r2SCAN gives neutral Cu in an interstitial position (Cuᵢ) in GaN (P4₂/mnm) (32-atom cell) a max. displacement of host atoms of 0.358 angstrom.